First-principles data

We ran MACE-MPA-0 (machine-learned potential) on La2LiNiSb4 (P-4m2) and found that its average volume per atom is 25.4 Å3/atom.
We ran DFT-PBEsol on InAsO4 (P3121) and found that its average volume per atom is 15.1 Å3/atom.